When ordered Mo0.5W0.5N2 [P-6m2] ((11-20)-plane biaxial strain: +3%) is calculated with hybrid DFT (HSE06), the a is 2.947 Å, the lattice parameter c is 15.91 Å, the volumetric mass density is 9.547 g/cm³, the mean nearest-neighbor separation is 1.652 Å, the shortest W–neighbor distance in the first coordination shell is 2.096 Å and the longest W bond length in the first coordination shell is 2.142 Å.
We ran r2SCAN0 on Pb3Sn2S2Te3 [R3m] and found that its calculated energy gap is 1.24 eV.
We ran DFT (LDA) on Ta2CuCS2 [P3m1] (remark: doubtful: it includes the strain energy of another functional's geometry) and found that its formation energy from the elements is -0.85 eV atom⁻¹.
We ran PET-MAD-S 1.6 (machine-learned potential) on Ag4CuBr5 [R3m] and found that its V/N is 28.5 A^3/atom.
We ran EAM (force field) on Ti2W5 [C2/m] (uniaxial [010] strain of -0.8%) and found that its E(ε) − E(0) is 0.940 meV/atom and its uniaxial stress σ (positive in tension) is -2.313 GPa.
When NaBaZnSb [F-43m] (at the lattice parameters of NaBaHgSb) is calculated with hybrid DFT (HSE06), the calculated smallest direct gap is 1.192 eV, the Voigt–Reuss–Hill shear modulus is 10.56 GPa, the VRH-averaged elastic modulus E is 27.31 GPa, the C11 is 40.42 GPa, the C12 is 12.79 GPa and the C44 is 8.81 GPa.
When Zr3B2 [P4/mbm] is calculated with hybrid DFT (HSE06), the DOS within ~0.2 eV of EF is 0.797 states/eV per atom.
We ran WC on CoPtNi [P3m1] and found that its net magnetization is 0.91 μ_B/atom.
We ran PBEsol+D3 on Cs3H2F [P-3m1] and found that its ΔE relative to Cmcm is -0.04 meV/atom and its directionally averaged hole effective mass (harmonic mean) is 1.337 m_e.
We ran hybrid DFT (HSE06) on HgGeH6 [Fm-3m] and found that its DOS within ~0.2 eV of EF is 0.106 states/eV per atom.
When ordered Sc4.5Al1.5N [P-3m1] ((0001)-plane biaxial strain: +3%) is calculated with DFT (r2SCAN), the a is 6.447 Å, the lattice parameter c is 7.595 Å, the volumetric mass density is 3.119 g/cm³, the mean nearest-neighbor separation is 2.413 Å, the shortest Sc–neighbor distance in the first coordination shell is 2.210 Å and the longest Sc bond length in the first coordination shell is 2.237 Å.
When an atomically thin sheet of antimony(III) sulfide (uniaxial strain εxx = -0.8%, x ∥ shortest lattice vector) is calculated with DFT (r2SCAN), the valence band maximum below the vacuum level is 5.66 eV.